{"compound": "Sr3As4", "space_group": "Fdd2", "method": "r²SCAN+rVV10", "density [g/cm³]": 4.72, "energy above competing phases [meV/atom]": -24, "cohesive energy [eV/atom]": 3.75}
{"compound": "half-Heusler URhSb", "method": "PBE", "density [g/cm³]": 10.89, "cohesive energy [eV/atom]": 5.40, "states at Fermi level [per eV per atom]": 2.94}